monoclinic HfO2 (P21/c), La on Hf's site next to Si on Hf's site, charge 0, spin 1/2, about C1 symmetry, nucleus: Si with 5 O at 1.67 to 1.84 Å, part of the defect, 2.99 Å from the atom with the most spin by r²SCAN on HSE06 geometries (remark: a lower, rearranged state exists) => net spin on the atom (in its Voronoi cell) -0.004 electrons
4H-carborundum, Mg(Si)–B(Si) pair, 4H polytype, charge -2, spin 1/2, on the quasi-cubic site of Si and the quasi-cubic site of Si, about C1 symmetry, nucleus: Si with 4 C at 1.87 to 1.91 Å, 1.88 Å from the atom with the most spin by PBEsol on HSE06 geometries => net spin on the atom (in its Voronoi cell) 0.015 electrons